DFT results

diamond-cubic Ge in Fd$\bar{3}$m, N$_{\mathrm{Ge}}$-Si$_{\mathrm{Ge}}$ complex, net spin 1 μB at charge 0 and 0 μB at charge -1 / r2SCAN meta-GGA (remark: from an extrapolated curve; such barriers missed their lab check, and real ones can be far lower) / classical thermal barrier for electron capture from the 1D configuration-coordinate model, starting charge state 0 0.02 eV / Marcus barrier for electron capture in charge state 0 0.01 eV / Marcus activation energy for hole capture by the defect in charge state -1 0.01 eV
aqueous cleavage of the Si-H bond of SiH-H on an edge of a ten-atom cage cut from silicon and capped with H, as on a (100) face (a cluster model of silicon) by F⁻, 3 further explicit waters, etchant at 1 mol/L, associative path / PBE0-D3(BJ)/SMD//B3LYP-D4 (remark: this method missed its lab check; the change with temperature is unreliable) / log10 of the Eyring rate constant per bond (s⁻¹) at 80 °C and 1 M etchant -5.6
PtSi in Pnma, free-standing 0.57 nm diameter [010] nanowire, 6 atoms per repeat, as Pt3Si3 / r2SCAN meta-GGA / bond deficit of the ideal cut normalised to the bulk bond count (r$_{cut}$ = 2.9 Å) 42 % / fraction of undercoordinated atoms in the ideal bulk-cut structure 100 %
gas-phase reaction Ga(OSiMe3)3 → Ga(OSiMe3)2 + OSiMe3 / PBE0-D3(BJ) / Ga-O bond length to the leaving ligand in the reactant 1.755 Å / total Mayer-Wiberg bond order to the leaving ligand 0.85 / relaxed force constant of the bond that breaks 398 N/m / Bader fragment charge of the leaving ligand before dissociation -0.64 e / unrelaxed electronic dissociation energy 447 kJ mol⁻¹
O-site Cl dopant in amorphous InGaZnO (In/Ga/Zn = 1/1/4), at an O site originally bonded to Ga at 1.82 Å, Zn at 1.90 Å, Zn at 1.94 Å / HSE06 hybrid DFT (remark: a learned potential made the glass; not checked against measurements; one site in one model) / (+/−) defect level below the bottom of the conduction band -0.35 eV
alpha-quartz SiO$_{2}$, B$_{\mathrm{Si}}$-C$_{\mathrm{Si}}$ complex, charge 0, spin 1/2, about C1 symmetry, nucleus: B with 3 O at 1.36 to 1.37 Å, part of the defect, 3.97 Å from the atom with the most spin / r2SCAN on HSE06 geometries (remark: in a test radical the isotropic part was over 25% off the all-electron value) / a$_{iso}$(¹¹B) 0.01 MHz / ¹¹B anisotropic hyperfine constant b (A∥ = a + 2b) 0.36 MHz
titanium adatom on the mixed silicon–titanium termination of FeB-type TiSi(010), ideal cut / r2SCAN meta-GGA (remark: not checked against measurements; its lowest form is Ti on Si's site plus Si adatom; may not be converged with the cell's size; uses lower magnetic states in which it wasn't relaxed; this ideal face wouldn't be stable in equilibrium) / hTST prefactor for jumps in the [001] direction 76 THz / imaginary frequency of the transition state for diffusion along [001] (absolute value) 2.2 THz
anatase TiO$_{2}$ supercell of 8 formula units with 1 Ga and 1 P substituting for Ti, lowest arrangement found, stress-free, space group P1, the ideal anatase cell's axes a ≤ b / GGA-PBEsol (remark: not checked against measurements) / a 3.676 Å / lattice parameter b 3.803 Å / lattice parameter c 10.037 Å / V/Z 35.08 Å^3 / largest deviation of α, β or γ from 90° 0.6 degrees
isolated Ru adatom on 2 ML of pseudomorphic Pd on W(110) / transition-state theory on PBEsol with r2SCAN+rVV10's prefactor (remark: not checked against measurements; the adatom is metastable, as it's lower once it enters or rearranges the surface; the added element's arrangement is assumed; the prefactor is assumed, and may be tenfold off) / exchange rate per path with a surface atom at 25 °C 1.5e+07 s⁻¹ / exchange rate per path with a surface atom at 100 °C 1.8e+08 s⁻¹ / exchange rate per path with a surface atom at 250 °C 3e+09 s⁻¹ / exchange rate per path with a surface atom at 400 °C 1.5e+10 s⁻¹
La$_{3}$B$_{2}$N$_{4}$ in Immm, r2SCAN structure, axes a < b < c / PBEsol + Boltzmann transport with a constant mean free path (remark: the same calculation in r2SCAN missed its lab check; a component's sign depends on the scattering that is assumed; so anisotropic that a polycrystal's value can lie far from the mean) / ordinary low-field Hall coefficient R$_{H}$ for B ∥ a at 295 K (negative for electrons) -17.0 ×10⁻¹⁰ m³/C / ordinary R$_{H}$ at 295 K (H ∥ b, low-field limit, negative if electron-like) 8.04 ×10⁻¹⁰ m³/C / low-field ordinary R$_{H}$ (295 K, H ∥ c) 3.91 ×10⁻¹⁰ m³/C / ordinary R$_{H}$ at 295 K (low-field limit, directional average, negative if electron-like) -1.67 ×10⁻¹⁰ m³/C
metathesis reaction SiCl$_{4}$ + AlH$_{3}$ → SiHCl$_{3}$ + AlH$_{2}$Cl in the gas phase / ωB97M-V//ωB97X-D3(BJ) (remark: not checked against measurements) / singlet TS enthalpy at 298 K with respect to the isolated reactants (step 2 of 2) 9.5 kJ mol⁻¹
a free-standing (010) film of 8 cation layers cut from antipolar orthorhombic (Pbca) Hf0.5Zr0.5O2, indexed on a 10.0 × 5.2 × 5.1 Å cell, Hf and Zr in alternate planes, bare / LDA on r2SCAN+rVV10 geometries (remark: not checked against measurements) / surface energy per unit area (mean of both faces) 1.93 J/m^2 / excess energy over the monoclinic bulk crystal (space group P21/c) 409.1 meV per cation / bulk energy of the parent phase with respect to monoclinic P21/c bulk 26.8 meV per cation / magnitude of the vacuum-level offset between the two faces 0.89 eV
aqueous-phase [SbF$_{2}$(OH)(H$_{2}$O)$_{2}$], square pyramidal, singlet / B3LYP-D4/C-PCM with 12 explicit outer waters (remark: a structure keeps a stray imaginary mode) / Sb–F bond length (avg.) 2.093 Å / average Sb–O(hydroxide) bond length 1.994 Å / average Sb–O$_{w}$ bond distance 2.527 Å / number of H-bonds donated to outer-shell waters 5 / number of H-bonds accepted from outer-shell waters 4
clean (110) surface of NiAl, surface Al atom (bonded to 6 Ni and 3 Al, and to Cl of the adsorbate; 0.1 Å above the adsorbate-free surface's top heavy atom; one of 4 alike) beside intact adsorbed ZrCl4, coverage 1.08 per nm² / PBEsol ΔSCF on r2SCAN+rVV10 geometries (remark: its lab check passed, but had no case like this) / Al 2p3/2 binding energy shift relative to the substrate peak 0.36 eV
ZnGaInO$_{4}$ in P2/m, Al$_{\mathrm{Ga}}$-Vac$_{\mathrm{Ga}}$ complex, Ga and Zn ordered in rows, charge -2, spin 1/2, about Cs symmetry, nucleus: Zn with 5 O at 1.99 to 2.08 Å, 2.08 Å from the atom with the most spin, mean of 2 alike / DD-PBE0 on HSE06 geometries (remark: the isotropic part lacks core polarization) / ⁶⁷Zn Fermi contact parameter a -9.59 MHz / axial hyperfine parameter b(⁶⁷Zn) (where A∥ = a + 2b) -0.46 MHz
the aqueous cleavage of the W-O bond of WO2(OH)-OWO2OH (a cluster model of WO3) by acetic acid, 3 further explicit waters, etchant at 1 mol/L, an alternative to the lowest path found, a path on which the metal first binds the new group / ωB97M-V/SMD//B3LYP-D4 (remark: this method missed its lab check; the metal has fewer neighbors than in many solids, so may react far more easily than its film; the metal may hold too few waters; ωB97M-V's barriers on metals are below measured ones; forms with a further bridge, which can be much lower, were left out) / activation free energy at 25 °C (largest rise from the reactants or any earlier minimum) 56.0 kJ mol⁻¹